Calculated properties

Calculations on orthorhombic Sr₄Ca₃ (space group Immm) with DFT-r2SCAN yield a mean Bader charge (Sr) of 0.61 e and a mean Bader charge (Ca) of -0.81 e.
With DFT-r2SCAN, we obtain for rhombohedral Sc₃RuZn₈ (space group R3m) a mean Bader charge (Sc) of 1.49 e, a mean Bader charge (Ru) of -0.84 e and a mean Bader charge (Zn) of -0.45 e.
With DFT-r2SCAN, we obtain for Ga2SnF8 (space group P-3m1) a mean Bader charge (Ga) of 2.19 e, a mean Bader charge (Sn) of 1.75 e and a mean Bader charge (F) of -0.77 e.
With DFT-r2SCAN, we obtain for trigonal KNa₂RhH₆ (space group P3̄m1) a mean Bader charge (K) of 0.83 e, a mean Bader charge (Na) of 0.85 e, a mean Bader charge (Rh) of 0.06 e and a mean Bader charge (H) of -0.43 e.
With DFT-r2SCAN, we obtain for triclinic Li₂BiS₃ (space group P1̄) a mean Bader charge (Li) of 0.89 e, a mean Bader charge (Bi) of 1.30 e and a mean Bader charge (S) of -1.03 e.
Calculations on monoclinic ErCu(TeO₃)₂Cl (space group P2₁/c) with r2SCAN+U yield a mean Bader charge (Er) of 2.30 e, a mean Bader charge (Cu) of 1.23 e, a mean Bader charge (Te) of 2.37 e, a mean Bader charge (Cl) of -0.74 e and a mean Bader charge (O) of -1.25 e.
With DFT-r2SCAN, we obtain for monoclinic IrPtB (space group P2₁/m) a mean Bader charge (Ir) of -0.22 e, a mean Bader charge (Pt) of -0.24 e and a mean Bader charge (B) of 0.45 e.
Calculations on BiMgPtO6 (space group P42nm) with DFT-r2SCAN yield a mean Bader charge (Bi) of 2.57 e, a mean Bader charge (Mg) of 1.77 e, a mean Bader charge (Pt) of 1.92 e and a mean Bader charge (O) of -1.04 e.
Calculations on Y3Au7Sn3 (space group P63/m) with DFT-r2SCAN yield a mean Bader charge (Y) of 1.82 e, a mean Bader charge (Au) of -0.87 e and a mean Bader charge (Sn) of 0.21 e.
With DFT-r2SCAN, we obtain for monoclinic U₂As (space group P2₁/m) a mean Bader charge (U) of 0.69 e and a mean Bader charge (As) of -1.38 e.
With DFT-r2SCAN, we obtain for KLi2AsO4 (space group I-42m) a mean Bader charge (K) of 0.83 e, a mean Bader charge (Li) of 0.91 e, a mean Bader charge (As) of 2.78 e and a mean Bader charge (O) of -1.36 e.
Calculations on monoclinic Tl₂Pt(CN)₄ (space group P2₁/c) with DFT-r2SCAN yield a mean Bader charge (Tl) of 0.82 e, a mean Bader charge (Pt) of 0.58 e, a mean Bader charge (C) of 0.88 e and a mean Bader charge (N) of -1.43 e.